RPBE gives the (101) surface of Zr2Si (I4/mcm) (4.1 Å film) an average DOS within approximately ±0.2 eV of the Fermi level of 1.045 states/eV per atom.
PBEsol gives a (101̄0)-oriented anti-CdI2-type ditantalum carbide surface (13.4-Å-thick slab) an average DOS within approximately ±0.2 eV of the Fermi level of 0.643 states/eV per atom.
PBEsol predicts that the (11-20) surface of AlBNSb (R3m) (10.2 Å film) has an average DOS within approximately ±0.2 eV of the Fermi level of 0.136 states/eV per atom.
PBEsol gives the (112̄0) surface plane of zirconium molybdenum nitride ZrMoN₂ (P6̄m2, no. 187) (8.9-Å-thick slab) an average DOS within approximately ±0.2 eV of the Fermi level of 0.662 states/eV per atom.
PBEsol predicts that the (110) surface of CrTiN2 (P4/mmm) (6.2 Å film) has an average DOS within approximately ±0.2 eV of the Fermi level of 0.515 states/eV per atom, a spin polarisation near the Fermi level of 42.83 % and a max. atomic spin moment ms of 2.684 μB.
rev-vdW-DF2 gives the (0001) surface of V3S4 (P63/m) (8.0 Å film) an average DOS within approximately ±0.2 eV of the Fermi level of 0.955 states/eV per atom.
PBEsol predicts that ZrPtSi2 (Pmn21) has an average DOS within approximately ±0.2 eV of the Fermi level of 0.273 states/eV per atom.
PBEsol+SOC gives a (100) slab of intermetallic Au₅Ag (t_film ≈ 14 Å, surface ∥ parent {111}_cubic, outermost Au → Pt) (remark: doubtful) an average DOS within approximately ±0.2 eV of the Fermi level of 0.646 states/eV per atom.
vdW-DF-cx predicts that a (001)-oriented intermetallic CoGa₂ surface (P4/mmm, no. 123) (22.8-Å-thick slab) has an average DOS within approximately ±0.2 eV of the Fermi level of 0.556 states/eV per atom.
PBE+D3(BJ) predicts that Hg2AsI (R3m) has an average DOS within approximately ±0.2 eV of the Fermi level of 0.084 states/eV per atom.
PBEsol gives Pb₂CGe (P6₃mc, no. 186) an average DOS within approximately ±0.2 eV of the Fermi level of 0.390 states/eV per atom.
PBE predicts that the (100) surface of CdAl2 (Immm) (13.0 Å film) (remark: doubtful) has an average DOS within approximately ±0.2 eV of the Fermi level of 0.377 states/eV per atom.
r2SCAN gives the (110) surface plane of ruthenium nickel silicide RuNiSi₂ (P4/mmm, no. 123) (8.2-Å-thick slab) an average DOS within approximately ±0.2 eV of the Fermi level of 0.522 states/eV per atom.
PBE gives hcp cadmium metal an average DOS within approximately ±0.2 eV of the Fermi level of 0.338 states/eV per atom.
PBEsol predicts that a (111)-oriented L12 cerium trialuminide surface (14.9-Å-thick slab) (remark: doubtful) has an average DOS within approximately ±0.2 eV of the Fermi level of 1.593 states/eV per atom.
PBEsol predicts that a (001) slab of intermetallic TiAu₂ (thickness ≈ 13 Å) has an average DOS within approximately ±0.2 eV of the Fermi level of 1.069 states/eV per atom and a max. atomic spin moment ms of 0.301 μB.